Calculated properties

[HSE06 on r2SCAN geometries] amorphous form of InGaZnO4, Ga atom (neighbours O at 1.84, 1.85 and 1.87 Å; H at 1.69 Å; nearest metal Ga at 2.97 Å; 1.69 Å from the defect) at interstitial H (charge -1; as H on metal; nearest metals Ga at 1.7 Å, Zn at 1.7 Å, Ga at 3.0 Å, In at 3.3 Å and Ga at 3.4 Å) (remark: such values missed their lab check; a learned potential made the glass; the structure isn't a minimum in HSE06; usually not the lowest form at this charge): quadrupole interaction constant C_Q of the ⁷¹Ga nucleus = 11.9 MHz, asymmetry parameter of the nuclear quadrupole interaction = 0.31